Simulation summary

When the (001) surface plane of CuGa2Al2Sb3Te2 (I-4m2) is calculated with r²SCAN, the ionization potential is 5.13 eV.

We ran r²SCAN on Ba2LaC10O3 (Pmmn) and found that its volume is 14.3 Å³ per atom.